DFT results

According to DFT-PBE, Sn replacing In in rhombohedral Al-In compound Al3In (No. 166) (25% Sn doping, -1.5% biaxial strain in the (111) plane) (remark: doubtful: differences from other cells or methods may come from unequal k-meshes, smearings or other settings) has a c-axis length of 7.592 angstrom, an average nearest-neighbor distance at the 12-coordinate dopant site of 3.011 angstrom and a change in average atomic volume of 1.741 %. According to DFT (LDA), Sr substituting for Rb (site 1 of 2) in Rb2CaSnCl6 (R3) (1 in 6) has a total spin magnetic moment of the cell of 1 Bohr magnetons and a maximum local spin moment of 0.273 Bohr magnetons. At the PBE+D3(BJ) level, SnCuO2 (P4mm) shows a volume per atom of 15.1 Å³/atom. According to DFT-PBE, Ta substituting for Ga in wurtzite GaN (P63mc) (under +0.75% of biaxial strain in the (0001) plane, 1 in 18) has an energy of substitution of 2.16 eV. According to DFT-r2SCAN, tetragonal YLuB4C4 (No. 83) has a volume per atom of 10.0 Å³/atom. According to r2SCAN+rVV10, GeSn2S3Se3 (Cm) has an a-axis lattice constant of 19.07 angstrom, a cell parameter along the b axis of 3.671 angstrom, a c-axis length of 6.063 angstrom, a mass per unit volume of 5.033 g/cm³, a mean nearest-neighbour distance of 2.548 angstrom and a lattice angle β of the conventional cell of 90.33 deg. According to rev-vdW-DF2, a freestanding sheet of monoclinic Mo3Se5Te (No. 8) (1-layer-thick film) has a formation energy from the elements of -0.53 eV atom⁻¹. At the HSE06@PBE level, a sheet of 3R-MoS2 (R3m) (4 layers) (remark: doubtful) shows a conduction band minimum below the vacuum level of 3.81 eV. In the lab, MoS2 (P63/mmc) shows an electron affinity of 4 eV. According to DFT-PBEsol, a (001) slab of cubic PdSe2 (palladium diselenide) (No. 205) (slab thickness = 9.5 Å) has an E_surf of 0.35 J/m^2. At the r2SCAN+D3(BJ) level, monoclinic In3GaSe3S (No. 8) shows an average interlayer distance d of 8.313 angstrom. According to DFT-r2SCAN, a (010) slab of orthorhombic Sc4InN5 (scandium indium nitride) (No. 71) (slab thickness = 9.0 Å) has a mean nearest-neighbour distance of 2.217 angstrom, a z_max − z_min of the slab's atomic positions of 6.889 angstrom and a shortest nearest-neighbor distance of 2.182 angstrom. At the HSE06@PBE level, the (010) surface of SnGeO4 (Cmmm) (9.8 Å film) shows a conduction band minimum below the vacuum level of 6.06 eV. At the DFT-r2SCAN level, a (110) film of Fe3Al (about 8 Å thick, with Li for the outermost Fe) shows a calculated E_gap of 0.00 eV. At the rev-vdW-DF2 level, the (10-10) surface of ZrN (P63/mmc) (8.3 Å film) shows a DOS within ~0.2 eV of EF of 0.382 states/eV per atom. According to DFT-r2SCAN, monoclinic Ag-In compound AgIn (No. 12) has a DOS within ~0.2 eV of EF of 0.313 states/eV per atom and an average electron speed at the Fermi level of 12.43 10⁵ m/s. At the DFT-PBEsol level, tetragonal SnSiO4 (No. 82) shows an a-axis lattice constant of 5.260 angstrom, a c-axis length of 7.750 angstrom, a mass per unit volume of 3.264 g/cm³, a mean nearest-neighbour distance of 1.686 angstrom and a shortest nearest-neighbor distance of 1.635 angstrom.